Simulation summary

At the r2SCAN with HSE06 band edges level, Ga on La's site in SrLaGaO4 (space group I4mm) shows a charge-state transition level (0/1+) referenced to the VBM of 0.87 eV, a charge-state transition level (0/1+) under the CBM of 3.92 eV, a charge-state transition level (2-/0) referenced to the VBM of 3.67 eV and a charge-state transition level (2-/0) under the CBM of 1.12 eV. At the r2SCAN level, the complex formed by an aluminum substitutional on silicon and a silicon vacancy defect in 4H-SiC (remark: Al_Si–v_Si(-4) may not be converged; Al_Si–v_Si can rearrange into a lower defect) shows a charge-state transition level (4-/3-) referenced to the VBM of 2.69 eV. At the HSE06 level, the (10-11) surface of Ba3ZnO4 (space group R-3c) (ending in half a plane of BaZnO over Ba, from the bulk band edges) shows an ionization potential of 4.02 eV. At the r2SCAN level, a (0001) slab of strontium magnesium copper phosphide Sr3Mg2Cu2P4 (space group P-3m1, trigonal) (outermost layer Mg, subsurface P) shows a change in distance of the outermost Mg atoms from the slab midplane on relaxation of -0.11 Å. At the HSE06 level, germanium on the aluminum site in Al4GeO8 (space group C2/m, monoclinic) (site multiplicity 4, Wyckoff letter i, coordinates 0.24, 0, 0.64) shows a charge-state transition level (1-/1+) referenced to the VBM of 4.92 eV and a charge-state transition level (1-/1+) under the CBM of 1.02 eV. At the r2SCAN level, a (11-20) slab of zirconium molybdenum oxide Zr9Mo4O3 (space group P63/mmc, hexagonal) (outermost layer a half-occupied layer of Zr, subsurface 2 Zr) shows a vacuum work function of 3.24 eV. At the r2SCAN level, a random alloy of Y3Ga0.75Al0.25C (space group Pm-3m) shows an E_form of -0.59 eV atom⁻¹. According to r2SCAN with HSE06 band edges, Si on Ga's site in GaAl2P3 (space group Cc) has a charge-state transition level (0/1+) referenced to the VBM of 2.24 eV and a charge-state transition level (0/1+) under the CBM of 0.05 eV. According to r2SCAN with HSE06 band edges, a fluorine substitutional on oxygen in rubidium dysprosium oxide RbDyO2 (space group R-3m, rhombohedral) (in the growth environment that most promotes this defect) has a formation energy in the +1 charge state with the Fermi level at the valence band maximum of -2.52 eV and a formation energy in the 0 charge state with the Fermi level at the valence band maximum of 2.51 eV. According to r2SCAN, a neutral Zr vacancy in Zr3SiO8 (space group I-42m) (site 4d at 0 0.5 0.25, Zr-rich) has a formation energy of 15.91 eV. According to r2SCAN with HSE06 band edges, a sodium vacancy defect in Li3NaSiO4 (space group I41/a, tetragonal) (remark: further charges may be stable) has a charge-state transition level (1-/0) referenced to the VBM of 1.73 eV and a charge-state transition level (1-/0) under the CBM of 4.74 eV. At the RPA+ on r2SCAN's orbitals level, oxygen diffusion via vacancies in rhombohedral TaLiO3 (q = +2) (remark: not checked against measurements) shows an energy barrier of the shortest elementary jump (2.72 Å) of 0.98 eV. At the r2SCAN with HSE06 band edges level, Mn on Sr's site in α-SrCN2 (space group Pnma) (remark: further charges may be stable) shows a charge-state transition level (1+/2+) referenced to the VBM of 0.53 eV, a charge-state transition level (1+/2+) under the CBM of 4.30 eV, a charge-state transition level (0/1+) referenced to the VBM of 1.31 eV, a charge-state transition level (0/1+) under the CBM of 3.52 eV, a charge-state transition level (2-/0) referenced to the VBM of 4.79 eV and a charge-state transition level (2-/0) under the CBM of 0.04 eV. At the r2SCAN+rVV10 level, the (110) surface of Po (space group Pm-3m) (ending in half a plane of Po over Po) shows a scalar surface stress ½ Tr f (positive if tensile) of 0.6 N/m. According to r2SCAN, a (100) slab of palladium silver phosphide Pd5AgP (space group P4/mmm, tetragonal) (outermost layer Pd3P, subsurface Pd2Ag and, on the other side, outermost layer Pd2Ag, subsurface Pd3P) has an average surface energy of the two slab faces of 1.43 J/m^2 and a tensile surface stress averaged over both faces and all in-plane directions of 1.9 N/m. At the r2SCAN level, a random alloy of Cr0.25Ti0.75N (space group Fm-3m) shows a mixing energy per atom (ΔE_mix) of 36.1 meV per atom, a mixing enthalpy interaction parameter of 0.385 eV per shared site, a crystal density of 5.59 g/cc and a V/V_Vegard − 1 of 0.3 %. At the r2SCAN with HSE06 band edges level, a lanthanum substitutional on strontium in tetragonal perovskite SnSrO3 (in the growth environment that most promotes this defect) shows a formation energy for EF in the middle of the band gap of -1.31 eV. At the r2SCAN level, a (10-12) slab of Sm-Cu-Sn compound SmCuSn (space group P63mc, hexagonal) (outermost layer Cu, subsurface Sn and 2 Sm) shows a vacuum work function of 3.50 eV. At the r2SCAN with HSE06 band edges level, a silicon substitutional on phosphorus in LaAs2P3 (space group P21/m, monoclinic) (4f (0.38, 0.59, 0.02), growth limit minimizing the defect's ΔHf) shows a formation energy for EF in the middle of the band gap of 0.43 eV. According to r2SCAN, a random substitutional alloy of Ca0.369Mg0.631O (space group Fm-3m, cubic) has a mixing energy per atom (ΔE_mix) of 105.0 meV per atom, a mixing enthalpy interaction parameter of 0.902 eV per shared site, a crystal density of 3.47 g/cc and a V/V_Vegard − 1 of 2.0 %. According to r2SCAN, a (110) slab of Ca-Cr-Al compound CaCr2Al10 (space group P4/nmm, tetragonal) (outermost layer Al, subsurface Al and 2 Al and, on the other side, outermost layer CaAl4, subsurface Al and Al) has an average surface energy of the two slab faces of 1.08 J/m^2 and a tensile surface stress averaged over both faces and all in-plane directions of 1.0 N/m. At the r2SCAN level, a (111) slab of Y-Sc-Zn-Ga compound YScZnGa (space group F-43m, cubic) (outermost layer Zn, subsurface Sc) shows a vacuum work function of 3.98 eV. At the r2SCAN level, a neutral germanium vacancy defect in barium palladium germanide BaPdGe3 (space group I4mm, tetragonal) (Ge-rich growth, Wyckoff site 4b at x = 0, y = 0.5, z = 0.25) shows an unrelaxed formation energy E_f of 1.19 eV and a total moment difference (final − initial) of 0.0 μ_B. At the r2SCAN level, a (10-11) slab of Co-Ni compound Co5Ni (space group P-62m, hexagonal) (outermost layer Co, subsurface Co, Co and Ni and, on the other side, outermost layer Co, subsurface Co and Ni) shows an average surface energy of the two slab faces of 2.73 J/m^2 and a tensile surface stress averaged over both faces and all in-plane directions of 1.5 N/m. At the DD-RSH-CAM level, interstitial H in BiIn2Se4 (space group P4/nnc) shows a charge-state transition level (0/1+) referenced to the VBM of 1.62 eV, a charge-state transition level (0/1+) under the CBM of 0.89 eV, a charge-state transition level (1-/0) referenced to the VBM of 1.88 eV and a charge-state transition level (1-/0) under the CBM of 0.64 eV. At the r2SCAN level, a single arsenic impurity atom in molybdenum nitride Mo2N (space group I41/amd, tetragonal) (remark: it replaces Mo; with a chemical potential of 0.0 eV for the replaced atom) shows an E_sol relative to the pure solute element of 1.68 eV. At the r2SCAN+rVV10 level, a (001) slab of lanthanum tin phosphide La6SnP4 (space group Cmcm, orthorhombic) (outermost layer a half-occupied layer of LaSn, subsurface La) shows a vacuum work function of 3.19 eV. At the r2SCAN with HSE06 band edges level, a lithium substitutional on cadmium in CdCsP3O9 (space group Pnma, orthorhombic) (remark: further charges may be stable) shows a spectral width of the emission at T = 300 K (e⁻ capture, initial q = 0) of 0.92 eV. At the r2SCAN level, the (100) surface of Na3Al(HPO4)(PO4)(OH) (space group C2/m) (ending in half a plane of Na over 2 O, from the bulk band edges) shows an ionization potential of 6.26 eV. At the r2SCAN level, a (001) slab of Magnéli phase V6O11 (outermost layer O, subsurface O and 2 V) shows a scalar surface stress ½ Tr f (positive if tensile) of -0.1 N/m. According to r2SCAN with HSE06 band edges, a sulfur substitutional on oxygen in B3 ZnO (in the growth environment that most promotes this defect) has a formation energy for EF in the middle of the band gap of 1.05 eV. According to r2SCAN+rVV10, a (010) slab of barium zinc antimonide Ba2ZnSb2 (space group Ibam, orthorhombic) (outermost layer Ba, subsurface Sb, from the bulk band edges) has an electron affinity χ of 2.47 eV.